Computed values

CoNiB (cobalt nickel boride) [Ima2, no. 46], (010) surface, 7.4 Å slab / GGA-PBE / work function 3.94 eV
ordered GeS₀.₂₅Se₀.₇₅ [Pm, no. 6], Al at the Ge position (site 3 of 4), sublattice concentration 1/16 / r2SCAN+rVV10 / lattice constant a 4.517 Å / lattice constant b 3.752 Å / lattice constant c 10.81 Å / mean distance from the doped site to its 3 nearest neighbours 2.460 Å / change in volume per atom -0.333 %